First-principles data

Calculations on interstitial cobalt in monoclinic hafnium(IV) oxide (#14) (net spin 1 μB at charge +2 and 2 μB at charge +1) with HISS (remark: a lower electronic state was found; such barriers missed their lab check, and real ones can be far lower) yield a classical capture barrier from the configuration-coordinate curves (electron capture at charge +2) of 0.43 eV and a Marcus capture barrier (electron capture at charge +2) of 0.39 eV.